We ran r2SCAN on hexagonal YSc2S3 in P63/mmc and found that its crystallographic density D_x is 4.02 g cm⁻³, its formation energy ΔE_cp relative to the most competing phases is 29 meV atom⁻¹, its atomisation energy per atom is 5.65 eV/atom and its electronic density of states at the Fermi level N(E_F) is 0.53 per eV per atom.

We ran r2SCAN on tetragonal LaMgSbAs in P4/nmm and found that its crystallographic density D_x is 5.78 g cm⁻³, its formation energy ΔE_cp relative to the most competing phases is 148 meV atom⁻¹, its atomisation energy per atom is 3.77 eV/atom and its electronic density of states at the Fermi level N(E_F) is 0.44 per eV per atom.